amorphous InGaZnO$_4$ surface at a coverage of 6.9 OH per nm², Ga atom (in C2H6Ga; bonded to 2 C, and to 2 O of the surface) of reacted GaMe3 (split into C2H6Ga (on O) and CH3 (on Ga)), adsorbed at an areal density of 0.86/nm² by r2SCAN ΔSCF on r2SCAN+rVV10 geometries (remark: its lab check passed, but had no case like this; one small patch, and a learned potential made the glass; the surface is metastable, as it has a lower form; its calibration, in a metal, may not carry over; other products may be lower) -> core-level Ga 2p3/2 binding energy (from the vacuum level of the adsorbate-free surface, calibrated to one measured line) 1121.77 eV
GaN(10-10), with one NH2 on each top Ga and one H on each top N by PBEsol ΔSCF on r2SCAN+rVV10 geometries (remark: its lab check passed, but had no case like this; its calibration, in a metal, may not carry over) -> core-level Ga 2p3/2 binding energy (interior line, about 6 Å deep, from the vacuum level, calibrated to one measured line) 1120.82 eV